When decomposition of adsorbed CH3C(C)NH to adsorbed CH3CNH and adsorbed atomic carbon on the Rh(111) surface is calculated with optB88-vdW//rev-vdW-DF2 (remark: not checked against measurements), the reaction energy (each species adsorbed separately) is 0.05 eV.
We ran PBEsol on HSE06 geometries on H_i–H_i in rutile (titania) (charge 0, spin 1, about C1 symmetry, nucleus: Ti with 6 O at 1.98 to 2.04 Å, with the most spin) (remark: hardly checked against measurements for such a metal; the orbital term is left out, and may be large) and found that its axial ⁴⁷Ti hyperfine coupling b (A∥ = a + 2b) is 3.25 MHz.